r2SCAN run on BaInGa2Ge (Imm2) finished: mean atoms-in-molecules (AIM) basin volume for Ba = 27.2 Å³, mean atoms-in-molecules (AIM) basin volume for In = 24.8 Å³, mean atoms-in-molecules (AIM) basin volume for Ga = 22.5 Å³, mean atoms-in-molecules (AIM) basin volume for Ge = 26.4 Å³
r2SCAN run on Ca₃Pd₂Si₂ (Pbcm, orthorhombic) finished: E_f = -0.79 eV atom⁻¹
HSE06 run on CsGa(SeO4)2 (P-3) finished: calculated electronic band gap = 5.32 eV
r2SCAN run on FrRb₅Zn₂O₅ (Cm, monoclinic) finished: ⟨q_Bader⟩(Fr) = 0.78 e, ⟨q_Bader⟩(Rb) = 0.80 e, ⟨q_Bader⟩(Zn) = 1.06 e, ⟨q_Bader⟩(O) = -1.38 e
r²SCAN+U run on Ca2CeNbO6 (Pc) finished: E_f = -3.45 eV atom⁻¹
r2SCAN run on CrZnAl2 (P4/mmm) finished: reflectivity for light of wavelength 450 nm = 50 %, reflectivity for light of wavelength 550 nm = 56 %, reflectivity for light of wavelength 633 nm = 53 %, reflectivity for light of wavelength 650 nm = 54 %
r2SCAN run on CrRuIr2 (P4/mmm) finished: nearest-neighbour Cr–Ir distance = 2.68 Å, nearest-neighbour Ru–Ir distance = 2.68 Å
r2SCAN run on LaNi6Ge4 (P-6m2) finished: average volume per atom = 14.0 Å³ per atom